Calculated properties

## diamond cubic Si (Fd-3m), complex of a substitutional silver dopant and interstitial hydrogen (Ag_Si–H_i), charge +1, spin 1/2, about C1 symmetry, nucleus: Si with 4 Si at 2.35 to 2.36 Å, 3.74 Å from the atom with the most spin
DD-PBE0 on HSE06 geometries results
net unpaired spin inside the atomic Voronoi polyhedron: 0.030 electrons

## o-HfO2 (Pca21), vacant hafnium site (Va_Hf), charge -3, spin 1/2, about C1 symmetry, nucleus: Hf with 7 O at 2.03 to 2.26 Å, 3.2 Å from the atom with the most spin
PBEsol on HSE06 geometries results
remark: this charge is never the stable one; the electron may be partly the host's own
net unpaired spin inside the atomic Voronoi polyhedron: -0.003 electrons

## low quartz (SiO2), complex of silicon-site zirconium and interstitial hydrogen (Zr_Si–H_i), charge 0, spin 1/2, about C1 symmetry, nucleus: Si with 4 O at 1.61 to 1.62 Å, 4.93 Å from the atom with the most spin
PBEsol on HSE06 geometries results
remark: this charge is never the stable one
net unpaired spin inside the atomic Voronoi polyhedron: 0.006 electrons

## beta-Si3N4, complex of silicon-site phosphorus and interstitial oxygen (P_Si–O_i), charge 0, spin 1/2, about Cs symmetry, nucleus: Si with 4 N at 1.73 to 1.74 Å, 3.35 Å from the atom with the most spin, mean of 2 alike
PBEsol on HSE06 geometries results
net unpaired spin inside the atomic Voronoi polyhedron: 0.002 electrons

## 4H-SiC (P63mc), P on Si's site next to a vacancy of C, 4H polytype, charge +2, spin 1/2, on the quasi-cubic site of C and the quasi-cubic site of Si, about C3v symmetry, nucleus: Si with 4 C at 1.88 to 1.89 Å, 4.43 Å from the atom with the most spin, mean of 3 alike
HSE06 results
net unpaired spin inside the atomic Voronoi polyhedron: 0.002 electrons
s contribution to the site's PAW-sphere spin magnetisation: 0.001 electrons

## zinc-blende Si0.5Ge0.5 (F-43m), vacant silicon site (Va_Si), an ordered alloy, charge -3, spin 1/2, about C2v symmetry, nucleus: Ge with 4 Si at 2.41 to 2.43 Å, 4.18 Å from the atom with the most spin, mean of 2 alike
PBEsol on HSE06 geometries results
net unpaired spin inside the atomic Voronoi polyhedron: 0.023 electrons